First-principles data

* Si(001)-(2×1):H with non-rebonded SB steps, reaction SiH3(g) + H* → SiH4(g) (abstraction by a radical) at a surface Si atom at a step's edge, 4.73 nm² simulation cell: HSE06-D3(BJ)//r2SCAN+rVV10 (remark: not checked against measurements; the surface has already gained unpaired spins) ΔE_ads before reaction (negative if bound) -0.53 eV
* alpha-cristobalite SiO2 (101) surface, single silanol coverage 4.9 /nm², reaction Zn-O-H* + Hf(NMe2)4 → Zn-O-Hf(NMe2)3* + HNMe2 (next cycle's ligand exchange; following O-H* + ZnMe2 → O-ZnMe* + CH4 and then O-ZnMe* + H2O → O-Zn(OH)* + CH4; the grafted Zn is bonded to one O and one OH of the surface), 1.63 nm² simulation cell: HSE06-D3(BJ)//r2SCAN+rVV10 (remark: not checked against measurements) ΔE_ads before reaction (negative if bound) -2.00 eV, energy of the separated products relative to the separated reactants -1.52 eV, energy of the adsorbed products relative to the separated reactants, before desorption -2.76 eV, desorption energy of the volatile product 1.24 eV
* Si0.5Ge0.5(100)(2×1) with one F per dimer atom, etch step F2(g) → F (on a further Si and a further Ge) + F (on its neighbour Ge), with the surface's Si-Ge parted (the first reaction of F2 near the Ge-Ge back bond of (*Ge)2(*SiF)GeF), in-plane supercell area: 1.22 nm2: RPBE//r2SCAN+rVV10 (remark: not checked against measurements; one random arrangement of the alloy) adsorption energy of the reactant in the initial state, negative when bound 0.18 eV, reaction energy from the separated reactants to the product -4.16 eV
* Mo(110) clean surface, reaction W(CO)6 → W(CO)5* + CO* (dissociative adsorption), 1.12 nm² simulation cell: rev-vdW-DF2//r2SCAN+rVV10 (remark: not checked against measurements) ΔE_ads before reaction (negative if bound) -4.74 eV, reaction energy relative to the separated reactants -5.07 eV, energy change from the separated reactants to the product, at the best site located -5.62 eV
* clean monoclinic HfO2(001) surface, etch step SF6(g) → 2 F (each on 2 Hf) + SF4 (on 1 O) (SF6 breaking its S-F bond), in-plane supercell area: 1.06 nm2: r2SCAN+rVV10 (remark: not checked against measurements; the surface is metastable, as it has a lower form) adsorption energy of the reactant in the initial state, negative when bound -0.45 eV, reaction energy from the separated reactants to the product -3.66 eV
* Cl-terminated Ge(110), reaction SiH2Cl2(g) + Cl* → H* + SiHCl3(g) (exchange with a surface group; the two bonds swap partners) at a surface Ge atom, 1.36 nm² simulation cell: HSE06-D3(BJ)//r2SCAN+rVV10 (remark: not checked against measurements; includes the strain of a crowded layer) ΔE_ads before reaction (negative if bound) -0.32 eV, energy of the separated products relative to the separated reactants -0.62 eV, energy of the adsorbed products relative to the separated reactants, before desorption -1.03 eV, desorption energy of the volatile product 0.41 eV
* clean Si(001)-2×1 with one C atom at the nearest top-layer site of the same type, not bonded to the site, reaction PH3(g) → PH2* + H* (dissociative adsorption) at the two atoms of one dimer (bare Si and bare Si), 2.36 nm² simulation cell: rev-vdW-DF2//r2SCAN+rVV10 (remark: not checked against measurements) ΔE_ads before reaction (negative if bound) -1.11 eV, reaction energy relative to the separated reactants -2.16 eV
* β-phase Si3N4 (0001) surface functionalized with NH2 at 6.0 groups/nm² and NH at 6.0 groups/nm², etch step (*N)2(*NH)Si(OH) + H2O(g) → (*N)2Si(OH)2···*NH2 (H2O adding across the Si-N back bond (to *NH), with a neighbouring group of the surface as the proton's relay), lateral cell size: 1.50 nm²: r2SCAN+rVV10 (remark: not checked against measurements) energy of adsorption before reaction (negative = favourable) -0.56 eV, reaction energy from separated reactants to product 0.96 eV